First-principles data

HfRhSi2 in Pmn2_1, on the lattice of HfNiSi2 by r²SCAN => electrical resistivity at 300 K 51.2 μΩ cm
Ca2SrO3 in P-3m1 by r²SCAN => me* 0.55 m0
zincblende cadmium(II) sulfide, +1% biaxial strain in the (110) plane, other dimensions held by WC => energy difference ΔE with respect to the unstrained lattice 1.778 meV atom⁻¹, mean in-plane stress σ∥ (positive = tensile) 1.345 GPa
AgCu8 in I4/mmm, +2.4% biaxial strain in the (001) plane, other dimensions held by EAM (force field) => energy difference ΔE with respect to the unstrained lattice 13.24 meV atom⁻¹, mean in-plane stress σ∥ (positive = tensile) 6.697 GPa